First-principles data

- tantalum gallium silicide (Ta<sub>2</sub>GaSi) (space group P6<sub>3</sub>/mmc): PBEsol volume 17 Å^3/atom
- D022 niobium trialuminide (space group I4/mmm): r2SCAN volume 16 Å^3/atom